When aluminum- and cerium-doped Pca2_1 ZrO2 with the two dopants on 6.25% and 3.12% of the cation sites respectively and 1.56% of the O sites vacant for charge compensation (fully relaxed, one Zr29Al2CeO63 SQS, uniform switching through the tetragonal P4_2/nmc structure) is calculated with GGA-PBEsol (remark: the same calculation in r2SCAN+rVV10 missed its lab check; real films switch at far lower fields), the intrinsic coercive field from the maximum slope of the switching path, forward is 7.2 MV/cm and the intrinsic switching field from the maximum slope of the energy path, backward is 7.0 MV/cm.
When w-GaN:Sc with Sc at 20.8% of cation sites (zero pressure, single Ga38Sc10N48 SQS realization, uniform (no nucleation or domain walls) switching through the layered hexagonal structure) is calculated with GGA-PBEsol (remark: the same calculation in r2SCAN+rVV10 missed its lab check; real films switch at far lower fields), the intrinsic coercive field from the maximum slope of the switching path, forward is 27.0 MV/cm and the intrinsic switching field from the maximum slope of the energy path, backward is 27.1 MV/cm.